Computed values

1. aqueous [CuBr(H2O)4]⁺, square pyramidal, doublet: ωB97M-V/SMD//B3LYP-D4 with no outer waters IAO charge on Cu 1.37 e, IAO atomic charge of the bromine ligand -0.71 e, average IAO charge per water ligand 0.08 e, maximum hydrogen IAO charge 0.444 e, spin population at the Cu center 0.73
2. [Cu(C₂H₈N₂)(H₂O)]⁺ in aqueous solution, distorted trigonal planar, singlet, ligand bound by 2 amine N; ligand, in any protonation state: ethylenediamine: ωB97M-V/SMD//B3LYP-D4 with no outer waters IAO charge on Cu 0.72 e, intrinsic atomic orbital charge on the ethylenediamine ligand 0.19 e, sum of IAO atomic charges over the coordinated water molecule 0.09 e, maximum hydrogen IAO charge 0.438 e
3. [Cu(C₇H₆N₂)(H₂O)₂]⁺ in aqueous solution, distorted T-shaped, singlet, ligand bound by 1 ring N, protonated at ring N; ligand, in any protonation state: benzimidazole: ωB97M-V/SMD//B3LYP-D4 with no outer waters IAO charge on Cu 0.72 e, intrinsic atomic orbital charge on the benzimidazole ligand 0.15 e, average IAO charge per water ligand 0.07 e, maximum hydrogen IAO charge 0.441 e
4. Cu(NO₃)(OH)⁻ (aq), linear, singlet, ligand bound by 1 O; ligand, in any protonation state: nitrate: ωB97M-V/SMD//B3LYP-D4 with no outer waters IAO charge on Cu 0.69 e, IAO fragment charge of the NO₃ ligand -0.87 e, hydroxide ligand IAO charge -0.82 e, maximum hydrogen IAO charge 0.370 e
5. [Cu(C₂H₄NO₂)(H₂O)₄]⁺ in aqueous solution, octahedral, doublet, ligand bound by 1 amine N and 1 carboxyl O; ligand, in any protonation state: glycinate: ωB97M-V/SMD//B3LYP-D4 with no outer waters IAO charge on Cu 1.40 e, intrinsic atomic orbital charge on the glycinate ligand -0.66 e, average IAO charge per water ligand 0.06 e, maximum hydrogen IAO charge 0.438 e, spin population at the Cu center 0.74
6. [Cu(C₂O₄)₂(H₂O)]²⁻ in aqueous solution, square pyramidal, doublet, ligand bound by 4 carboxyl O; ligand, in any protonation state: oxalate: ωB97M-V/SMD//B3LYP-D4 with no outer waters IAO charge on Cu 1.40 e, mean intrinsic atomic orbital charge per oxalate ligand -1.71 e, sum of IAO atomic charges over the coordinated water molecule 0.03 e, maximum hydrogen IAO charge 0.421 e, spin population at the Cu center 0.73
7. aqueous [Cu(NH3)5]²⁺, square pyramidal, doublet: ωB97M-V/SMD//B3LYP-D4 with no outer waters IAO charge on Cu 1.36 e, mean IAO charge per ammine ligand 0.13 e, maximum hydrogen IAO charge 0.338 e, spin population at the Cu center 0.69
8. aqueous-phase [Cu(C₄H₂O₄)(H₂O)₃], square pyramidal, doublet, ligand bound by 2 carboxyl O; ligand, in any protonation state: maleate: ωB97M-V/SMD//B3LYP-D4 with no outer waters IAO charge on Cu 1.43 e, intrinsic atomic orbital charge on the maleate ligand -1.65 e, average IAO charge per water ligand 0.07 e, maximum hydrogen IAO charge 0.439 e, spin population at the Cu center 0.75
9. [Cu(NH₃)₄]⁺ in aqueous solution, singlet, tetrahedral structure: ωB97M-V/SMD//B3LYP-D4 with no outer waters IAO charge on Cu 0.69 e, mean IAO charge per ammine ligand 0.08 e, maximum hydrogen IAO charge 0.320 e
10. [Cu(CH₃S)(H₂O)₄]⁺ in aqueous solution, square pyramidal, doublet, ligand bound by 1 thiol S; ligand, in any protonation state: methanethiolate: ωB97M-V/SMD//B3LYP-D4 with no outer waters IAO charge on Cu 1.25 e, intrinsic atomic orbital charge on the methanethiolate ligand -0.54 e, average IAO charge per water ligand 0.07 e, maximum hydrogen IAO charge 0.437 e, spin population at the Cu center 0.62
11. aqueous-phase [Cu(HO₂)(OH)(H₂O)₃], square pyramidal, doublet, ligand bound by 1 O, protonated at O; ligand, in any protonation state: peroxide: ωB97M-V/SMD//B3LYP-D4 with no outer waters IAO charge on Cu 1.37 e, IAO fragment charge of the HO₂ ligand -0.73 e, hydroxide ligand IAO charge -0.78 e, average IAO charge per water ligand 0.05 e, maximum hydrogen IAO charge 0.435 e, spin population at the Cu center 0.70
12. aqueous [Cu(NH3)(OH)(H2O)3]⁺, square pyramidal, doublet: ωB97M-V/SMD//B3LYP-D4 with no outer waters IAO charge on Cu 1.39 e, intrinsic atomic orbital charge on the ammonia ligand 0.16 e, average IAO charge per water ligand 0.07 e, hydroxide ligand IAO charge -0.76 e, maximum hydrogen IAO charge 0.438 e, spin population at the Cu center 0.71